Computed values

low-density a-InGaZnO4 model with ρ = 4.75 g·cm⁻³, O atom (neighbours Ga at 1.85 Å (which has 3 O), Ga at 1.87 Å (5 O), Zn at 1.90 Å (4 O); 2.91 Å from the defect) at interstitial H (charge -1; as H on metal; nearest metals Ga at 1.5 Å, In at 3.0 Å, Ga at 3.2 Å, Ga at 3.4 Å and Ga at 3.5 Å)
functional: r2SCAN
remark: not checked against measurements; a learned potential made the glass; usually not the lowest form at this charge; without the cell's charged background, about 0.2 eV higher per unit of positive charge; with the core hole its sign may differ
initial-state O 1s binding-energy shift (relative to its element's mean in the defect-free film): -0.55 eV
initial-state O 1s binding-energy shift (relative to the same atom without the defect): -0.44 eV

In-Zn-O in the amorphous phase (In:Zn at. ratio 1:5), O atom (bonded to 1 In and 3 Zn; 2.85 Å from the defect) at an O vacancy (charge 0; the missing O was bonded to 4 Zn; nearest metals Zn at 1.5 Å, Zn at 1.8 Å, Zn at 2.0 Å, Zn at 2.4 Å and Zn at 3.2 Å)
functional: r2SCAN
remark: not checked against measurements; a learned potential made the glass; with the core hole its sign may differ
initial-state O 1s binding-energy shift (relative to its element's mean in the defect-free film): 0.60 eV
initial-state O 1s binding-energy shift (relative to the same atom without the defect): -0.05 eV

amorphous 2:1:1 indium-gallium-zinc oxide, O atom (bonded to 2 In and 1 Ga; 3.05 Å from the defect) at interstitial H (charge +1; as a hydroxyl; nearest metals In at 2.7 Å, In at 2.7 Å, In at 2.8 Å, In at 3.2 Å and Ga at 3.4 Å)
functional: r2SCAN
remark: not checked against measurements; a learned potential made the glass; without the cell's charged background, about 0.2 eV higher per unit of positive charge; with the core hole its sign may differ
initial-state O 1s binding-energy shift (relative to its element's mean in the defect-free film): 0.30 eV
initial-state O 1s binding-energy shift (relative to the same atom without the defect): 0.01 eV

amorphous 2:2:1 indium-gallium-zinc oxide, O atom (bonded to 2 Ga; to 1 In and 2 Ga without the defect; 3.38 Å from the defect) at interstitial H (charge -1; as a hydroxyl; nearest metals In at 2.6 Å, In at 2.8 Å, In at 2.9 Å, Ga at 3.0 Å and In at 3.1 Å)
functional: r2SCAN
remark: not checked against measurements; a learned potential made the glass; the structure isn't a minimum in HSE06; metals trap two of the electrons, and in HSE06 such forms are almost never as stable as charge +1; includes a lasting rearrangement of the glass; without the cell's charged background, about 0.2 eV higher per unit of positive charge; with the core hole its sign may differ
initial-state O 1s binding-energy shift (relative to its element's mean in the defect-free film): -0.57 eV
initial-state O 1s binding-energy shift (relative to the same atom without the defect): -0.40 eV

amorphous 4:2:3 indium-gallium-zinc oxide, O atom (bonded to 3 In and 1 Zn; 2.51 Å from the defect) at interstitial H (charge -1; as H on metal; nearest metals Zn at 1.6 Å, In at 2.1 Å, In at 2.9 Å, In at 3.0 Å and In at 3.1 Å)
functional: r2SCAN
remark: not checked against measurements; a learned potential made the glass; usually not the lowest form at this charge; without the cell's charged background, about 0.2 eV higher per unit of positive charge; with the core hole its sign may differ
initial-state O 1s binding-energy shift (relative to its element's mean in the defect-free film): -0.52 eV
initial-state O 1s binding-energy shift (relative to the same atom without the defect): -0.13 eV

amorphous 3:1:2 indium-gallium-zinc oxide, O atom (bonded to 2 In and 1 Ga; 2.60 Å from the defect) at an O vacancy (charge 0; the missing O was bonded to 2 In, 1 Ga and 1 Zn; nearest metals In at 1.5 Å, In at 1.7 Å, Ga at 2.3 Å, Zn at 2.9 Å and Ga at 3.4 Å)
functional: r2SCAN
remark: not checked against measurements; a learned potential made the glass; includes a lasting rearrangement of the glass; with the core hole its sign may differ
initial-state O 1s binding-energy shift (relative to its element's mean in the defect-free film): 0.50 eV
initial-state O 1s binding-energy shift (relative to the same atom without the defect): 0.27 eV

amorphous 5:1:3 indium-gallium-zinc oxide, O atom (bonded to 2 In and 2 Zn; 3.88 Å from the defect) at interstitial H (charge +1; as a hydroxyl; nearest metals Zn at 2.4 Å, In at 2.7 Å, Ga at 2.8 Å, In at 2.8 Å and Zn at 3.0 Å)
functional: r2SCAN
remark: not checked against measurements; a learned potential made the glass; without the cell's charged background, about 0.2 eV higher per unit of positive charge; with the core hole its sign may differ
initial-state O 1s binding-energy shift (relative to its element's mean in the defect-free film): 0.35 eV
initial-state O 1s binding-energy shift (relative to the same atom without the defect): 0.11 eV

amorphous In-Ga-Zn oxide (In:Ga:Zn = 1:1:4), O atom (bonded to 3 In and 1 Zn; 2.76 Å from the defect) at an O vacancy holding one H (charge +1; as H on metal; the missing O was bonded to 1 In and 3 Zn; nearest metals Zn at 1.7 Å, Zn at 1.9 Å, In at 2.2 Å, Zn at 2.5 Å and Ga at 3.6 Å)
functional: r2SCAN
remark: not checked against measurements; a learned potential made the glass; without the cell's charged background, about 0.2 eV higher per unit of positive charge; with the core hole its sign may differ
initial-state O 1s binding-energy shift (relative to its element's mean in the defect-free film): 0.35 eV
initial-state O 1s binding-energy shift (relative to the same atom without the defect): 0.33 eV

Ga-Zn-O in the amorphous phase (Ga:Zn at. ratio 1:5), O atom (bonded to 2 Ga and 1 Zn; 2.81 Å from the defect) at interstitial H (charge -1; as a hydroxyl; nearest metals Zn at 2.5 Å, Zn at 2.6 Å, Zn at 2.7 Å, Zn at 3.0 Å and Zn at 3.0 Å)
functional: r2SCAN
remark: not checked against measurements; a learned potential made the glass; it may ionize in a larger cell; metals trap two of the electrons, and in HSE06 such forms are almost never as stable as charge +1; without the cell's charged background, about 0.2 eV higher per unit of positive charge; with the core hole its sign may differ
initial-state O 1s binding-energy shift (relative to its element's mean in the defect-free film): 0.23 eV
initial-state O 1s binding-energy shift (relative to the same atom without the defect): 0.04 eV